Compound, Symmetry, Case, Method, Remark, Mean electron mass [m_e], measured
hexagonal dilithium peroxide, P63/mmc, +1.5% uniaxial strain along [1-100], HSE06 hybrid DFT, -, 0.84, -
Pb4CaTe5, I4/m, -, DFT (PBEsol), -, 0.20, -
Ga4Se3S, Cm, -, rev-vdW-DF2, -, 0.12, -
Sc4SnSb2Se, I-42m, -, r2SCAN meta-GGA, doubtful, 2.24, -
La4NiO8, Cmmm, -, HSE06 hybrid DFT, doubtful, 1.75, -
CsGeO6Cl, P312, -, r2SCAN meta-GGA, -, 0.75, -
Au2GeSe3, Cmc21, -, r2SCAN meta-GGA, -, 0.31, -
Ba6K3SbAs2O3, C2/m, -, DFT-LDA, -, 0.12, -
LuScO3, R3c, -, r2SCAN meta-GGA, doubtful: two programs disagree under PBEsol, 2.08, -
Bi2Te3, P-3m1, -1% biaxial strain in the (0001) plane, HSE06+D3, -, 0.13, "unstrained Bi2Te3 (tetradymite, R-3m): electron mass 0.58 m_e (density-of-states)"
Mo4SeTe7, P3m1, -3.6% biaxial strain in the (0001) plane, rev-vdW-DF2, doubtful: two programs disagree under rev-vdW-DF2, 0.46, -
AlRuCrHf, F-43m, -, r2SCAN meta-GGA, doubtful: the gap is so narrow that the bands may be inverted, 0.42, -
SO3, P21/c, +6.75% shear strain between [001] and [010], r²SCAN+D4, -, 0.79, -
orthorhombic AgCNS, -, -, r2SCAN meta-GGA, -, 0.81, -
Zn3Mg2S2Se3, Imm2, "+2% biaxial strain in the (010) plane, other dimensions held", HSE06 hybrid DFT, -, 0.18, -
AlIn2P3, Cm, -, mBJ, -, 0.33, -
Cs3ClBr2, P-3m1, -, r2SCAN meta-GGA, -, 0.40, -
HMnOI, Pmc21, -3% biaxial strain in the (010) plane, DFT (PBEsol), -, 0.44, -
MnBeSe2, I-42d, -, HSE06 hybrid DFT, -, 0.82, -
C4H9NO4Se, Pc, -, r²SCAN+D3(BJ), -, 2.67, -
delafossite copper aluminum dioxide, R-3m, -2% uniaxial strain along [0001], HSE06 hybrid DFT, -, 0.72, -
Mg3Se2Te, P3m1, -, DFT (PBEsol), -, 0.18, -
Ag2BiNaCl6, R3, at 6 GPa, DFT (PBEsol), -, 0.86, -
In3Ga2AlP6, Pm, +4.5% shear strain between [010] and [100], DFT (PBEsol), -, 0.10, -
C6H4BCl3N2Te, C2/m, -, rVV10, -, 2.10, -
BiNS2F6, Cmmm, -, rev-vdW-DF2, -, 1.75, -
Ba9Te2SeC9, P-62m, -, SCAN+rVV10, -, 1.22, -
boron monoselenide (BSe), R-3m, -, TASK, -, 0.37, -
Li2HgSiSSe3, Cm, -, HSE06 hybrid DFT, -, 0.21, -
AlHgCsF6, P312, -, HSE06 hybrid DFT, -, 0.81, -
Hg2CdMg2Te5, C2221, -, MGGAC, -, 0.17, -
Pb3Cd2Se5, R-3m, -, r2SCAN meta-GGA, -, 0.20, -